triclinic In$_2$Ga$_3$AsN$_4$ [P1, no. 1], +2.4% uniaxial deformation along [001]; PBEsol (remark: doubtful: the gap is so narrow that the bands may be inverted); effective mass of electrons 0.03 m_0